Computed values

α-cristobalite SiO2(101) with 4.9 single silanols per nm², reaction O-AlMe2* + H2O2 → O-AlMe(OMe)* + H2O (oxidant's insertion; following O-H* + AlMe3 → O-AlMe2* + CH4; the grafted Al is bonded to one O and one OH of the surface), 1.63 nm² cell | HSE06-D3(BJ)//r²SCAN+rVV10 | calculated gap of the thin slab with its surface states (before the step): 5.93 eV | highest occupied level of the slab (before the step, relative to vacuum): -7.30 eV | lowest unoccupied level of the slab (before the step, relative to vacuum): -1.37 eV | calculated gap of the thin slab with its surface states (after the step, with any gaseous product gone): 6.25 eV | highest occupied level of the slab (after the step, with any gaseous product gone, relative to vacuum): -7.61 eV | lowest unoccupied level of the slab (after the step, with any gaseous product gone, relative to vacuum): -1.36 eV